DFT results

Crystal & Space group & Method & Result \\
\hline
CsRbNa2S2 & P4mm, tetragonal & SOGGA11 & c33 9.24 GPa; c44 2.80 GPa; Poisson's ratio ν_H in the Hill approximation 0.285; longitudinal sound speed in the polycrystalline material 2.526 km/s; transverse sound velocity v_t of the polycrystalline aggregate 1.385 km/s; Debye temperature from elastic wave velocities 139.8 K \\
Sc3PTe2 & I4/mmm, tetragonal & PBEsol & c33 99.33 GPa; c44 31.96 GPa; Poisson's ratio ν_H in the Hill approximation 0.254; longitudinal sound speed in the polycrystalline material 4.950 km/s; transverse sound velocity v_t of the polycrystalline aggregate 2.843 km/s; Debye temperature from elastic wave velocities 333.3 K \\
Mo4SiC2P & P-6m2, hexagonal & PBEsol & c33 375.6 GPa; c44 126.0 GPa; Poisson's ratio ν_H in the Hill approximation 0.326; longitudinal sound speed in the polycrystalline material 6.899 km/s; transverse sound velocity v_t of the polycrystalline aggregate 3.509 km/s; Debye temperature from elastic wave velocities 504.6 K \\
Y2ZnAl3 & P3m1, trigonal & PBEsol & c33 110.9 GPa; c44 76.78 GPa; free-carrier plasma energy averaged over all directions 3.357 eV; bare in-plane plasma frequency ω_p,ab 3.725 eV; c-axis unscreened plasma energy 2.457 eV; direction-averaged resistivity scaling figure of merit (ρ_0λ) 21.16 10⁻¹⁶ Ω m² \\
Hf2SnSe4Te2 & P3m1, trigonal & rVV10 & c33 38.32 GPa; c44 6.35 GPa; Poisson's ratio ν_H in the Hill approximation 0.297 \\
WSi5C6 & P3m1, trigonal & PBEsol & c33 519.7 GPa; c44 116.1 GPa; Poisson's ratio ν_H in the Hill approximation 0.225; longitudinal sound speed in the polycrystalline material 9.196 km/s; transverse sound velocity v_t of the polycrystalline aggregate 5.481 km/s; Debye temperature from elastic wave velocities 818.9 K \\
Ti4ZrCu & P4/mmm, tetragonal & PBEsol & c33 144.2 GPa; c44 63.27 GPa; free-carrier plasma energy averaged over all directions 3.520 eV; bare in-plane plasma frequency ω_p,ab 3.651 eV; c-axis unscreened plasma energy 3.243 eV; direction-averaged resistivity scaling figure of merit (ρ_0λ) 13.08 10⁻¹⁶ Ω m² \\
BaPdSnSi2 & I4mm, tetragonal & PBEsol & c33 126.2 GPa; c44 47.02 GPa; free-carrier plasma energy averaged over all directions 5.034 eV; bare in-plane plasma frequency ω_p,ab 5.534 eV; c-axis unscreened plasma energy 3.844 eV; direction-averaged resistivity scaling figure of merit (ρ_0λ) 15.73 10⁻¹⁶ Ω m² \\
MgLi2SiTe4 & I-42m, tetragonal & PBEsol & c33 33.56 GPa; c44 10.56 GPa; Poisson's ratio ν_H in the Hill approximation 0.344; longitudinal sound speed in the polycrystalline material 3.231 km/s; transverse sound velocity v_t of the polycrystalline aggregate 1.574 km/s; Debye temperature from elastic wave velocities 170.2 K \\
CsTlTe & P3m1, trigonal & PBEsol & c33 16.23 GPa; c44 11.27 GPa; Poisson's ratio ν_H in the Hill approximation 0.337; longitudinal sound speed in the polycrystalline material 1.932 km/s; transverse sound velocity v_t of the polycrystalline aggregate 0.958 km/s; Debye temperature from elastic wave velocities 90.87 K \\
MgCd3HgSe5 & R3m & PBEsol & c33 79.00 GPa; c44 13.08 GPa; Poisson's ratio ν_H in the Hill approximation 0.365; longitudinal sound speed in the polycrystalline material 3.526 km/s; transverse sound velocity v_t of the polycrystalline aggregate 1.626 km/s; Debye temperature from elastic wave velocities 179.8 K \\
ReMoSSe3 & P3m1, trigonal & HSE06+D3(BJ) & c33 89.91 GPa; c44 35.22 GPa; Poisson's ratio ν_H in the Hill approximation 0.192 \\